Simulation summary

Within a tunnelling model on r²SCAN (VASP, relaxed), substitutional P on Si site 1 (1 Ti and 4 Si neighbors) in layer 2 of the a-Ti₀.₅₀Si₀.₅₀/Si interface (sample 7) is found to have a log10 of the specific contact resistivity in Ω·cm² of -9.33. substitutional Sb on Ge site 4, coordinated by 1 Ti, 1 Ge and 3 Si, in atomic layer 3 of the Si₀.₅Ge₀.₅/amorphous Ti₀.₃₃(Si,Ge)0.67 interface (sample 4) was studied in a tunnelling model on HSE06 + SOC, where its log10 of the specific contact resistivity in Ω·cm² equals -9.22.